compound  symmetry  system  theory  result
intermetallic LiAg$_{2}$Sn  Fm$\bar{3}$m  on the lattice of LiPd2Sn  GGA-PBEsol  density of states within about 0.2 eV of the Fermi level 0.202 states/eV per atom; mean Fermi velocity 13.24 10⁵ m/s; Drude plasma energy (mean over directions) 7.818 eV; resistivity times mean free path, ρλ (mean over directions) 10.71 10⁻¹⁶ Ω m²
Na3SbS4  I-43m  -  r2SCAN meta-GGA  calculated smallest direct gap 2.421 eV